Computed values

TaRhIr intermetallic (space group No. 194)
functional: r2SCAN meta-GGA
Ta 5d orbital occupancy per atom: 3.8
barycentre of the filled part of the Ta 5d band referenced to the Fermi energy: -3.62 eV
Rh 4d orbital occupancy per atom: 8.2
barycentre of the filled part of the Rh 4d band referenced to the Fermi energy: -3.51 eV
Ir 5d orbital occupancy per atom: 7.9
barycentre of the filled part of the Ir 5d band referenced to the Fermi energy: -3.50 eV

Sc₂ZrPt₃ intermetallic (space group No. 65)
functional: r2SCAN meta-GGA
real part ε_1 of the complex permittivity for 633 nm light: -6.7
dielectric loss factor ε″ at 633 nm wavelength: 8.0

CsTlB₂H₈ (space group No. 166)
functional: r2SCAN meta-GGA
atomic volume: 14.6 Å3/atom

Cs₂SnN₆H₁₂ (space group No. 147)
functional: HSE06 hybrid DFT
theoretical min. direct gap: 4.25 eV
theoretical band gap with SOC: 4.22 eV
theoretical SOC-corrected minimum direct gap: 4.22 eV

Hf2InAl (space group P4/mmm)
functional: r2SCAN meta-GGA
5d-projected local density of states at the Fermi level per eV per hafnium atom: 0.91
5s-projected local density of states at the Fermi level per eV per indium atom: 0.009
5p-projected local density of states at the Fermi level per eV per indium atom: 0.18
3p-projected local density of states at the Fermi level per eV per aluminum atom: 0.22

K₃Mg₂NpS₆ (potassium magnesium neptunium sulfide) (space group No. 12)
functional: r2SCAN meta-GGA
closest Np–S contact distance: 2.63 angstrom
closest Mg–S contact distance: 2.66 angstrom
closest K–S contact distance: 3.15 angstrom

Sr₅Pt₄ intermetallic (space group No. 62)
functional: r2SCAN meta-GGA
modulus of elasticity in shear: 20.9 GPa
Young's modulus of elasticity: 53.6 GPa
Poisson's ratio: 0.28
crystal density: 8.07 g/cm3
B: 40.1 GPa
elastic anisotropy (universal index): 0.26

Rb3YPu2O9 (space group P3m1)
functional: r2SCAN meta-GGA
electron density-of-states effective mass: 14 m0
effective density of states at the conduction band edge at 300 K: 1.3e+21 per cm³
spacing of the two lowest conduction bands in the spin channel of the CBM: 0.00 eV
energy of the opposite-spin conduction band minimum above the CBM: 0.04 eV
m_h: 11 m0
DOS effective mass m*_DOS (holes): 8.4 m0

Na₂Li₃FeO₄ (sodium lithium iron oxide) (space group No. 58)
functional: r2SCAN+U
average partial charge on sodium by Bader partitioning: 0.86 e
average partial charge on lithium by Bader partitioning: 0.88 e
average partial charge on iron by Bader partitioning: 1.67 e
average partial charge on oxygen by Bader partitioning: -1.50 e

LaRu₂Ga₂B (lanthanum ruthenium gallium boride) (space group No. 123)
functional: r2SCAN meta-GGA
elastic tensor component C11: 349 GPa
elastic tensor component C12: 89.1 GPa
elastic tensor component C13: 57.5 GPa
elastic tensor component C33: 238 GPa
elastic tensor component C44: 79.6 GPa
elastic tensor component C66: 115 GPa

C₄H₇AgN₂O₃ (space group No. 20)
functional: r2SCAN+rVV10
hole mass along the a-axis: 1.2 m0
hole effective mass along [010]: 12 m0

MgNi4Ga8 (space group I4/mmm)
functional: r2SCAN meta-GGA
real part ε_1 of the complex permittivity for 633 nm light: -4.8
dielectric loss factor ε″ at 633 nm wavelength: 19

CsRbZrF₆ (cesium rubidium zirconium fluoride) (space group No. 163)
functional: r2SCAN shifted to the HSE06 gap
RI (long-wavelength limit): 1.41
electronic part of the relative permittivity (ε_el): 1.99
real part of the complex refractive index at 589 nm: 1.42
Δn (long-wavelength limit): 0.013
birefringence at 589 nm: 0.013
V_d: 80

La₂Ag₆Al₃ intermetallic (space group No. 189)
functional: r2SCAN meta-GGA
ratio of absorption cross-section to particle volume for a small sphere suspended in water at wavelengths of 400 to 700 nm: 24 μm²/μm³
ratio of absorption cross-section to particle volume for a small sphere suspended in water at wavelengths of 700 to 1350 nm: 4.3 μm²/μm³

BaCaMnSe₃ (barium calcium manganese selenide) (space group No. 63)
functional: r2SCAN+rVV10
energy above the convex hull: 24 meV/atom
atomisation energy per atom: 4.55 eV/atom
crystal density: 4.72 g/cm3

YPt5Al (space group P4/mmm)
functional: r2SCAN meta-GGA
bare conduction-electron plasma energy E_p: 4.80 eV
minimum unscreened ħω_p over polarizations: 4.01 eV
solar energy absorption of an opaque layer: 42 %
visible light transmittance of a 10 nm film: 16 %
hyperbolic window width: 0.00 eV
⟨ε_2^inter⟩ (800–2500 nm): 25

NiS₆F₂ (space group No. 12)
functional: HSE06 hybrid DFT
theoretical min. direct gap: 2.94 eV
theoretical band gap with SOC: 2.59 eV

Mn₃AuN (manganese gold nitride) (space group No. 221)
functional: r2SCAN meta-GGA
R at λ = 450 nm: 44 %
R at λ = 550 nm: 45 %
R at λ = 633 nm: 49 %
R at λ = 650 nm: 47 %

Sc₈Co₂Ru intermetallic (space group No. 12)
functional: r2SCAN meta-GGA
⟨ε_2^inter⟩ (800–2500 nm): 26

Cu3S2 (space group P-421m)
functional: HSE06 hybrid DFT
theoretical VBM–CBM gap: 0.00 eV

Pr2Bi (space group I4/mmm)
functional: r2SCAN+rVV10
CIELAB lightness L*: 72
CIELAB a* (+ red, − green): -3
yellowness (b*): 2
C*: 4

CaCe₃P₄ (calcium cerium phosphide) (space group No. 65)
functional: r2SCAN meta-GGA
Im ε_inter at ħω = 0.5 eV: 2.9
Im ε_inter at ħω = 0.75 eV: 2.6
Im ε_inter at ħω = 1 eV: 6.2
Im ε_inter at ħω = 1.25 eV: 8.0
Im ε_inter at ħω = 1.5 eV: 8.3
Im ε_inter at ħω = 2 eV: 13

Cs₂PrSmS₄ (cesium praseodymium samarium sulfide) (space group No. 10)
functional: r2SCAN+rVV10 shifted to the HSE06 gap
RI (long-wavelength limit): 2.18
electronic part of the relative permittivity (ε_el): 4.76
real part of the complex refractive index at 589 nm: 2.29
Δn (long-wavelength limit): 0.077
birefringence at 589 nm: 0.098
V_d: 13

Nb₂Ir₂InSb (niobium iridium indium antimonide) (space group No. 122)
functional: r2SCAN meta-GGA
closest Ir–Sb contact distance: 2.65 angstrom
closest Nb–Ir contact distance: 2.68 angstrom
closest Ir–In contact distance: 2.72 angstrom

Mn₂ZnGeO₆ (space group No. 146)
functional: r2SCAN+U
K_0: 179 GPa

Li₂BiPuS₄ (lithium bismuth plutonium sulfide) (space group No. 10)
functional: HSE06 hybrid DFT
theoretical min. direct gap: 2.23 eV

Ba₂Zn₂In intermetallic (space group No. 71)
functional: r2SCAN meta-GGA
ρλ product along the least favorable axis: 52.3 ×10⁻¹⁶ Ω m²

SnCuLaSe₂S (space group No. 63)
functional: r2SCAN meta-GGA
electron effective mass along [100]: 0.39 m0
electron effective mass along c: 2.7 m0
conduction-band effective mass along b: 2.8 m0

Fe2Pt (space group Pnma)
functional: r2SCAN meta-GGA
d_NN(Fe–Fe): 2.52 angstrom
closest Fe–Pt contact distance: 2.62 angstrom

SnSc₆Si₂Se₃ (space group No. 12)
functional: r2SCAN meta-GGA
CIELAB lightness L*: 70
CIELAB a* (+ red, − green): 0.00
yellowness (b*): 4
C*: 4

Sr₂BiIn₃O₈ (strontium bismuth indium oxide) (space group No. 160)
functional: r2SCAN meta-GGA
atomic volume: 16.0 Å3/atom

CmMnAsO (space group No. 129)
functional: r2SCAN meta-GGA
electron effective mass in the ab plane: 2.3 m0
electron effective mass along c: 20 m0